Calculated properties

bare AlN(10-10), surface Al atom (bonded to 3 N, and to F of the adsorbate; 0.1 Å above the adsorbate-free surface's top heavy atom) beside reacted hexafluoroacetylacetone (enol) (split into C5H2F5O2 (on Al and N) and F (on Al)), coverage 1.08 per nm²; PBEsol ΔSCF on r2SCAN+rVV10 geometries (remark: its lab check passed, but had no case like this; other products may be lower); Al 2p3/2 core-level shift with respect to the substrate line -0.07 eV
Y(OH)$_{2}$(H$_{2}$O)-OSi(OH)$_{3}$ (cluster model of yttrium silicate) undergoing acid hydrolysis of its Y-O bond by H$_{3}$O⁺ in water, 3 further explicit waters, etchant at 1 mol/L, hydrolysis; ωB97M-V/C-PCM//B3LYP-D4 (remark: this method missed its lab check; the change with temperature is unreliable; the metal has fewer neighbors than in many solids, so may react far more easily than its film; the metal may hold too few waters; ωB97M-V's barriers on metals are below measured ones; forms with a further bridge, which can be much lower, were left out); per-bond log10 TST rate (rate in s⁻¹) for 1 M etchant at T = 80 °C 4.6; per-bond log10 TST rate (rate in s⁻¹) for 1 M etchant at T = 160 °C 5.9
chlorinated rutile TiO2(110), with 2.6 terminal Cl and 2.6 bridging Cl per nm², F atom (bonded to Ti of the surface) of reacted F2 (split into 2 × F (on Ti)), coverage 0.87 per nm²; HSE06 ΔSCF on r2SCAN+rVV10 geometries (remark: its lab check passed, but had no case like this; other products may be lower); F 1s core ionization energy (relative to the vacuum level of the surface with no adsorbate, calibrated using one experimental peak) 690.47 eV
rs-Zn$_{0.67}$Mg$_{0.33}$O with 16.7 cation% Ca, stress-free, one quasi-random Zn24Mg16Ca8O48 cell; HSE06 on r2SCAN+rVV10 geometries (remark: not checked against measurements); valence band offset relative to the wurtzite phase (anion-aligned) 0.42 eV; conduction-band offset relative to the wurtzite phase, aligned at the anions 0.61 eV
In$_{2}$O$_{3}$:Ta (Ia-3, [Ta] = 4.8×10²⁰ cm⁻³, 1.56% of In sites), periodic array of neutral dopants, site beside 6 O, at the undoped r2SCAN lattice, site symmetry 2, no spin-orbit coupling; r2SCAN meta-GGA (remark: the same calculation in HSE06 missed its lab check; another form is close in energy, and other methods may prefer it); calculated E$_{g}$(doped) − E$_{g}$(undoped), taken between host-like band edges 0.021 eV
amorphous In-Zn oxide (In:Zn = 1:3), Zn atom (bonded to 5 O; 3.39 Å from the defect) at an O vacancy holding one H (charge -1; as H on metal; the missing O was bonded to 1 In and 3 Zn; nearest metals Zn at 1.9 Å, Zn at 2.0 Å, Zn at 2.1 Å, In at 2.2 Å and Zn at 3.1 Å); r2SCAN meta-GGA (remark: not checked against measurements; a learned potential made the glass; it may ionize in a larger cell; metals trap two of the electrons, and in HSE06 such forms are almost never as stable as charge +1; without the cell's charged background, about 0.2 eV higher per unit of positive charge; with the core hole its sign may differ); initial-state Zn 1s core-level binding energy shift relative to the Zn average in the defect-free film -0.26 eV; ΔE$_{B}$(Zn 1s, initial state) with respect to the same site in the defect-free cell 0.04 eV
amorphous oxide of In and Ga in the atomic ratio 1:2, In atom (bonded to 6 O; 3.77 Å from the defect) at an O vacancy holding one H (charge +1; as H on metal; the missing O was bonded to 1 In and 3 Ga; nearest metals Ga at 1.9 Å, Ga at 1.9 Å, Ga at 2.4 Å, In at 2.7 Å and Ga at 3.2 Å); r2SCAN meta-GGA (remark: not checked against measurements; a learned potential made the glass; without the cell's charged background, about 0.2 eV higher per unit of positive charge; with the core hole its sign may differ); initial-state In 1s core-level binding energy shift relative to the In average in the defect-free film -0.26 eV; ΔE$_{B}$(In 1s, initial state) with respect to the same site in the defect-free cell 0.13 eV
HfO$_{2}$ film on the GaN(0001) substrate, N dangling bond (backed by three Ga) (charge -1; 1.1 Å into the GaN from the interface at the N face (000-1) of GaN; nearest its centre are N at 0.0 Å, Ga at 1.8 Å and Ga at 1.9 Å) in a stack; PBEsol on HSE06 geometries (remark: atoms' shifts narrowly missed their lab check; one small model of the interface); defect-induced N 1s BE shift without final-state effects (one atom 3.1 Å from the defect center, 2nd highest signed value of the 3 site types there) -0.34 eV; initial-state N 1s core-level shift (CLS) in binding energy due to the defect for a single atom at 3.1 Å from its centre (highest in value of 3 inequivalent sites there) -0.15 eV; initial-state N 1s core-level shift (CLS) in binding energy due to the defect for a single atom at 3.2 Å from its centre (lower in value of 2 inequivalent sites there) -0.37 eV; defect-induced ΔE$_{B}$(N 1s) (initial state, averaged over 2 atoms 3.2 Å from the defect center, higher of 2 distinct values there) -0.26 eV; defect-induced initial-state N 1s core-level shift for one atom 3.3 Å from the defect center -0.23 eV; defect-induced initial-state Hf 4f core-level shift for one atom 3.4 Å from the defect center -0.11 eV
amorphous oxide of In and Zn in the atomic ratio 1:1, O atom (bonded to 3 In and 1 Zn; 2.92 Å from the defect) at an O vacancy with one H 4.6 Å away (charge -1; as H on metal; the missing O was bonded to 3 In and 1 Zn; the metals nearest to the vacant site are In at 1.7 Å, In at 2.3 Å, In at 2.5 Å, In at 2.5 Å and Zn at 3.5 Å); r2SCAN meta-GGA (remark: not checked against measurements; a learned potential made the glass; it may ionize in a larger cell; metals trap two of the electrons, and in HSE06 such forms are almost never as stable as charge +1; without the cell's charged background, about 0.2 eV higher per unit of positive charge; with the core hole its sign may differ); initial-state O 1s core-level binding energy shift relative to the O average in the defect-free film -0.07 eV; ΔE$_{B}$(O 1s, initial state) with respect to the same site in the defect-free cell -0.06 eV
beta-silicon nitride, Hg at the Si position, charge 0, spin 1, about Cs symmetry, nucleus: Hg with 4 N at 2.04 to 2.16 Å, part of the defect, 2.16 Å from the atom with the most spin; PBEsol on HSE06 geometries (remark: the isotropic part lacks core polarization); A$_{iso}$(¹⁹⁹Hg) -202 MHz; anisotropic ¹⁹⁹Hg hyperfine constant b (A∥ = a + 2b) 36.5 MHz
hafnium nitride [Fm-3m], C at an interstitial site, another low site, C takes a site of N and pushes that atom out, C next to 1 N, host N displaced off the lattice sites, 0.01 Å from the nearest ideal N site; r2SCAN meta-GGA (remark: not checked against measurements); relative energy E$_{rel}$ with respect to the site most favoured by r2SCAN (C with 6 Hf and 1 N neighbours, host N pushed off its lattice site, no zero-point correction) 0.07 eV
reaction chd* → cyclo[CH2CHCHCHCHCH]* + H* on Ir(111) precovered with 2.5 Me-amd per nm², 1.61 nm² cell, Me-amd: N,N'-dimethylacetamidinate, chd: 1,3-cyclohexadiene; RPBE//rev-vdW-DF2 (remark: any barrier to entering the layer is left out); transition-state energy referenced to the vapour-phase reactant 1.90 eV
tungsten carbide [P-6m2], interstitial F diffusion, on the way F takes a site of C and pushes that atom out; PBEsol on rescaled r2SCAN geometries (remark: not checked against measurements; a lower path may have been missed); migration barrier for 3D diffusion without ZPE correction 3.35 eV; ZPE-corrected 3D migration barrier (ZPE from r2SCAN) 3.30 eV
aqueous cleavage of the Si-Sb bond of SiF3-SbH2 (a cluster model of antimony-doped silicon) by water, 3 further explicit waters, in pure water, associative path; ωB97M-V/SMD//B3LYP-D4 (remark: this method missed its lab check); ΔG of the product complex vs. separated reactants (25 °C) -59.0 kJ/mol
single P adatom on 1L-WSe$_{2}$; GGA-PBEsol (remark: not checked against measurements); adatom binding energy relative to the free atom (negative = bound) -0.631 eV
amorphous In-Ga-Zn-O (In:Ga:Zn = 5:1:6), O atom (bonded to 4 Zn at 1.90 to 2.07 Å), defect-free, quenched sample 6; r2SCAN meta-GGA (remark: such values missed their lab check; a learned potential made the glass); electric quadrupole coupling constant C_Q of the O-17 nucleus -2.14 MHz; η$_{Q}$ 0.48
gaseous ZnCpMe, name: (cyclopentadienyl)(methyl)zinc; binary-encounter-Bethe (BEB) theory on Hartree-Fock orbitals with an ωB97M-V threshold (remark: this method missed its lab check); σ$_{max}$ (total electron-impact ionization) 16.3 Å²
Si_Ru substitutional defect at the coincidence interface between RuAl(110) and O-terminated SiO$_{2}$(0001) (α-quartz), substituting for Ru 2.4 Å from the interface plane, one solute atom per 1.26 nm², matched at 10:6 surface cells, rotated by 0°, SiO2 strained by 1.1% and -1%; r2SCAN meta-GGA (remark: not checked against measurements; an idealized interface, with no sites tried inside the SiO2; the partner has distorted; may not be fully relaxed; the host has moments that may be an artifact; the interface was relaxed in a higher electronic state); E$_{seg}$ relative to a substitutional site in bulk RuAl (negative if bound) -2.80 eV
H-terminated Ge(111) (one H per surface Ge atom), etch step (*Ge)SiH3 + HF(g) → *GeH + SiH3F(g) (HF breaking the last Si-Ge back bond), 1.25 nm² cell; transition-state theory on HSE06-D3(BJ)//r2SCAN+rVV10 with a CCSD(T) cluster correction (remark: r2SCAN+rVV10 missed its lab check on barriers); log base 10 of the number of barrier crossings per second per open site from the gas at 25 °C and 1 Torr -24.2; log base 10 of the number of barrier crossings per second per open site from the gas at 250 °C and 1 Torr -12.8; log base 10 of the number of barrier crossings per second per open site from the gas at 600 °C and 1 Torr -6.6; log₁₀ of the surface reaction rate constant k (s⁻¹) from the adsorbed state at 25 °C -16.1
amorphous In-Ga-Zn-O (In:Ga:Zn = 3:1:1), In atom (bonded to 6 O; 3.73 Å from the defect) at an O vacancy holding two H (charge +2; as one H on metal and a hydroxyl; the missing O was bonded to 4 In; nearest metals In at 2.1 Å, In at 2.5 Å, In at 2.6 Å, In at 3.1 Å and In at 3.7 Å); HSE06 on r2SCAN geometries (remark: such values missed their lab check, which had only other elements; a learned potential made the glass); C_Q (e²qQ/h) of ¹¹⁵In -196 MHz
amorphous oxide of In and Ga in the atomic ratio 2:1, Ga atom (bonded to 5 O; 3.32 Å from the defect) at an O vacancy (charge 0; the missing O was bonded to 2 In and 1 Ga; nearest metals Ga at 1.5 Å, In at 1.9 Å, In at 2.4 Å, In at 3.2 Å and Ga at 3.3 Å); r2SCAN meta-GGA (remark: not checked against measurements; a learned potential made the glass; with the core hole its sign may differ); initial-state Ga 1s core-level binding energy shift relative to the Ga average in the defect-free film 0.13 eV; ΔE$_{B}$(Ga 1s, initial state) with respect to the same site in the defect-free cell -0.13 eV
AlOs [Pm-3m], vacancy-assisted Y migration, on Os's site, paired with a vacancy of Os; optB86b-vdW on r2SCAN geometries (remark: not checked against measurements); binding energy of the solute–vacancy pair (positive values mean binding) 0.15 eV
reaction H2O* + O* → 2 OH* on Ni-terminated δ-Ni2Si(100) (axes b < a < c) precovered with 15.3 Si per nm², 1.05 nm² cell; r2SCAN+rVV10//rev-vdW-DF2 (remark: the same calculation in rev-vdW-DF2 missed its lab check on clean surfaces' barriers; the top lies below the separated reactants or products); activation barrier for the back reaction starting from separately adsorbed products 0.02 eV; transition-state destabilisation relative to the clean surface, both energies referenced to the gas (positive = less stable) -1.58 eV
4H-SiC [P63mc], Be on Si's site next to Be on Si's site, 4H polytype, charge -1, spin 1/2, on the hexagonal site of Si and the hexagonal site of Si, about C1 symmetry, nucleus: Si with 4 C at 1.87 to 1.89 Å, 1.87 Å from the atom with the most spin; r2SCAN on HSE06 geometries; net spin within the atom's Voronoi cell 0.002 electrons
HCl-dosed α-quartz SiO$_{2}$(0001) (9.7 geminal silanols nm⁻², 5.6 HCl nm⁻²), one impact of a neutral 25 eV Ar atom, incident along the normal, on a line that passes 1.41 Å from Cl 2.6 Å above the top and 1.92 Å from H 2.7 Å above the top, slab at 0 K, at the moment of the greatest force on the projectile; r2SCAN+rVV10 on r2SCAN geometries (remark: not checked against measurements; one trajectory, not a mean); PE vs. resting slab + distant projectile 5.71 eV
interfacial Zr in the Ru(0001)/N-TiN(111) coincidence interface (N-terminated TiN), one solute atom per 1.01 nm², matched at 16:13 surface cells, rotated by 13.9°, TiN strained by 0.3% and 0.3%; GGA-PBEsol (remark: the same calculation in r2SCAN missed its lab check; an idealized interface, with no sites tried inside the TiN); Rice-Wang change in work of separation per solute atom, solute on the Ru fracture surface (negative if embrittling) 1.27 eV
baddeleyite (zirconia), C at the O position, on the O site with 4 Zr neighbours at a mean 2.21 Å, net spin 1 μB at charge +1 and 0 μB at charge 0, in a metastable form at charge +1; HISS + one-dimensional multiphonon theory with HSE06 coupling (remark: one charge is never the lowest (negative U); other routes probably dominate; depends on where the coupling is taken; such values missed their lab check badly, and real capture can be far faster); electron trapping cross-section at 300 K, direct multiphonon mechanism, trap charge +1 before capture 1.8e-17 cm²
intermediate of the gas-phase oxidative addition Rh(MeCp) + SiHCl3 → RhH(SiCl3)(MeCp), triplet, with both the old and the new bonds; ωB97M-V//ωB97X-D3(BJ) (remark: not checked against measurements); H$_{rel}$ (298 K, separated reactants as zero) -129.4 kJ/mol
AbbA BccB-stacked parallel GaSe bilayer, at +2% biaxial strain, sites lettered from the bottom, anions in capitals; rev-vdW-DF2 (remark: not checked against measurements); change in electrostatic potential from the bottom vacuum to the top vacuum -21.4 mV; rigid-layer shear mode frequency 14.0 1/cm; rigid-layer LBM frequency 25.2 1/cm; average electrostatic potential at the top-layer atoms relative to the bottom-layer atoms -22.9 mV
zinc-blende InP [F-43m], Cu on In's site; DD-RSH-CAM (remark: a charge may not be stable; this method missed its lab check on levels); ZPL position for hole capture by a center of charge -2 1.17 eV; reorganisation energy λ for hole capture by a centre of charge -2 0.18 eV; average phonon energy ⟨ħω⟩ for hole trapping at a defect of charge -2 25 meV; Huang–Rhys factor S (lower bound, hole capture, q = -2) 7.3; ΔE$_{b}$ (classical, nonradiative hole capture, q = -2) 1.33 eV; PL band maximum ħω_max for radiative capture of a VBM hole in charge state -2 0.99 eV
α-gallium nitride, Cd at the Ga position, charge -1, atom: Ga with 4 N at 1.89 to 1.96 Å, 3.2 Å from the defect; r2SCAN meta-GGA; QTAIM atomic charge of Ga in the ground state 1.61 e; Bader charge difference Δq of Ga (defective minus pristine crystal) 0.00 e
In_P near the interface of pseudomorphic In$_{0.5}$Ga$_{0.5}$As on InP(001), 2.1 Å into the InP from interface 1, at a site bonded to 4 In; HSE06 hybrid DFT (remark: one site in one model; this method missed its lab check); vertical transition level relative to the valence band maximum of In$_{0.5}$Ga$_{0.5}$As, q = +1 → 0 0.38 eV; energy gained by relaxing the defect in charge state 0 from the geometry of charge state +1 0.23 eV; vertical transition level relative to the valence band maximum of In$_{0.5}$Ga$_{0.5}$As, q = 0 → +1 -0.05 eV; energy gained by relaxing the defect in charge state +1 from the geometry of charge state 0 0.20 eV; offset ΔQ of the potential energy minima in the configuration coordinate diagram, +1/0 3.5 amu^½ Å